Simulation summary

HfSSe (Se/Hf/S, bottom to top) atop monolayer ZrS$_2$, AbC BaC stacking, sites labeled bottom to top, uppercase for anions and lowercase for cations, strained to the same lattice parameter
functional: HSE06-D3(BJ) on r2SCAN+rVV10 geometries
remark: not checked against measurements
electrostatic potential of the top vacuum region relative to the bottom one: 9.7 mV

bilayer of GaSe-type GaInSe2 (Se-In-Ga-Se from the bottom) on SnSe2 in AbC BaaB stacking, sites labeled bottom to top, uppercase for anions and lowercase for cations, strained to the same lattice parameter
functional: optB86b-vdW
remark: not checked against measurements
electrostatic potential of the top vacuum region relative to the bottom one: 253.5 mV
rigid-layer shear (C) mode frequency: 13.1 cm-1
interlayer breathing frequency ω$_{LB}$ in the rigid-layer model: 24.4 cm-1

bilayer of GaSe-type GaInS2 (S-In-Ga-S from the bottom) on SnSe2 in AbC AbbA stacking, sites labeled bottom to top, uppercase for anions and lowercase for cations, strained to the same lattice parameter
functional: optB86b-vdW
remark: not checked against measurements
electrostatic potential of the top vacuum region relative to the bottom one: 270.9 mV
rigid-layer shear (C) mode frequency: 15.8 cm-1
interlayer breathing frequency ω$_{LB}$ in the rigid-layer model: 27.0 cm-1

vertically stacked bilayer of ZrSSe over ZrSe$_2$ (ZrSSe ordered S-Zr-Se from below) in AbC BcA stacking, sites labeled bottom to top, uppercase for anions and lowercase for cations, strained to the same lattice parameter
functional: optB86b-vdW
remark: not checked against measurements
electrostatic potential of the top vacuum region relative to the bottom one: -91.0 mV
rigid-layer shear (C) mode frequency: 10.1 cm-1
interlayer breathing frequency ω$_{LB}$ in the rigid-layer model: 32.2 cm-1

bilayer of BiTeI (I-Bi-Te from the bottom) on BiTeI (Te-Bi-I from the bottom) in AbC AcB stacking, stacking sequence read from the bottom up, capital letters denote anions
functional: rev-vdW-DF2
remark: not checked against measurements
electrostatic potential of the top vacuum region relative to the bottom one: 6.1 mV
rigid-layer shear (C) mode frequency: 10.4 cm-1
interlayer breathing frequency ω$_{LB}$ in the rigid-layer model: 20.9 cm-1
difference in mean electrostatic potential at the atomic sites (upper layer minus lower): 6.0 mV

vertically stacked bilayer of HfSSe over HfS$_2$ (HfSSe ordered Se-Hf-S from below) in AbC BcA stacking, sites labeled bottom to top, uppercase for anions and lowercase for cations, strained to the same lattice parameter
functional: HSE06-D3(BJ) on r2SCAN+rVV10 geometries
remark: not checked against measurements
electrostatic potential of the top vacuum region relative to the bottom one: 39.3 mV

monolayer ZrSSe on monolayer GaSe, Se-Zr-S from the bottom, in AbbA BaC stacking, sites labeled bottom to top, uppercase for anions and lowercase for cations, strained to the same lattice parameter
functional: HSE06-D3(BJ) on r2SCAN+rVV10 geometries
remark: not checked against measurements
electrostatic potential of the top vacuum region relative to the bottom one: 56.0 mV

bilayer of HfSSe (Se-Hf-S from the bottom) on HfSSe (S-Hf-Se from the bottom) in AbC AcB stacking, stacking sequence read from the bottom up, capital letters denote anions
functional: rev-vdW-DF2
remark: not checked against measurements
electrostatic potential of the top vacuum region relative to the bottom one: 84.7 mV
rigid-layer shear (C) mode frequency: 13.0 cm-1
interlayer breathing frequency ω$_{LB}$ in the rigid-layer model: 28.9 cm-1
difference in mean electrostatic potential at the atomic sites (upper layer minus lower): 71.0 mV

SnSSe over SnS$_2$ (S, Sn and Se planes from the bottom up) at the AbC AbC/AbC BcA midpoint stacking, sites labeled bottom to top, uppercase for anions and lowercase for cations, strained to the same lattice parameter
functional: optB86b-vdW
remark: not checked against measurements
electrostatic potential of the top vacuum region relative to the bottom one: 330.3 mV

MgBr$_2$ on ZrSe$_2$ (antiparallel heterobilayer, AbC AcB stacking), sites labeled bottom to top, uppercase for anions and lowercase for cations, strained to the same lattice parameter
functional: optB86b-vdW
remark: not checked against measurements
electrostatic potential of the top vacuum region relative to the bottom one: 146.4 mV
rigid-layer shear (C) mode frequency: 15.4 cm-1
interlayer breathing frequency ω$_{LB}$ in the rigid-layer model: 31.6 cm-1

vdW heterobilayer (top layer MgBr$_2$, bottom layer HfSe$_2$, 0° twist, AbC BcA stacking), sites labeled bottom to top, uppercase for anions and lowercase for cations, strained to the same lattice parameter
functional: HSE06-D3(BJ) on r2SCAN+rVV10 geometries
remark: not checked against measurements
electrostatic potential of the top vacuum region relative to the bottom one: 51.7 mV

bilayer of H-WSTe (S-W-Te from the bottom) midway between AbA BcB and AbA CaC stacking, stacking sequence read from the bottom up, capital letters denote anions
functional: rev-vdW-DF2
remark: not checked against measurements; rough, as the gap is nearly or fully closed
electrostatic potential of the top vacuum region relative to the bottom one: 2591.1 mV